First-principles data

Crystal, Symmetry, Case, Method, Remark, a-axis lattice thermal conductivity of a single 100 nm grain [W/(m K)], Lattice contribution to the thermal conductivity along b within one grain of size 100 nm [W/(m K)], Grain-interior phonon thermal conductivity parallel to c at 100 nm grain size [W/(m K)]
LaYO₃, "P2₁/m, no. 11", at T = 300 K, r²SCAN, -, 2.7, 4.7, 3.1
GdP₅, "P2₁/m, no. 11", at T = 600 K, r²SCAN, -, 1.8, 2.9, 2.3
CsNdHgSe3, Cmcm, at 300 K, r2SCAN+rVV10, -, 1.1, 0.34, 0.80
K₃Cu₃P₂, "R3̄m, no. 166", at T = 300 K, r²SCAN, -, 1.1, 1.1, 0.87
demicheleite-(I) (BiSI), -, at T = 300 K, r2SCAN+rVV10, -, 0.37, 2.2, 0.47
MgMnB₂O₅, "P1̄, no. 2", at T = 600 K, r2SCAN+U, -, 2.9, 2.5, 2.2
Cr₃Se₃S, "Cm, no. 8", at T = 300 K, r²SCAN, "metallic, and in good metals electrons carry most of the heat; the lattice part leaves out scattering by electrons, so may be too high", 2.8, 5.2, 2.9
SmSI, R-3m, at 300 K, r2SCAN+rVV10, -, 2.3, 2.3, 0.40
MnSiN₂, "Pna2₁, no. 33", at T = 300 K, r²SCAN, -, 11, 12, 11
Sr₃YFeO₆, "R3̄c, no. 167", at T = 300 K, r2SCAN+U, -, 3.0, 3.0, 5.9
GaAlN2, I-42d, at 600 K, r²SCAN, -, 17, 17, 18
NiF3, R-3, at 600 K, r2SCAN+U, -, 4.0, 4.0, 5.4
K₂GeAs₂, "Ibam, no. 72", at T = 300 K, r2SCAN+rVV10, -, 0.83, 0.66, 2.0
CaMoSbO₆, "C2/c, no. 15", at T = 300 K, r2SCAN+U, -, 3.2, 3.0, 1.6
NiAu₂GaO₆, "C2/c, no. 15", at T = 600 K, r2SCAN+U, -, 4.4, 5.0, 2.6
Zn₂P₂S₆, "C2/m, no. 12", at T = 300 K, r2SCAN+rVV10, -, 1.4, 1.3, 0.73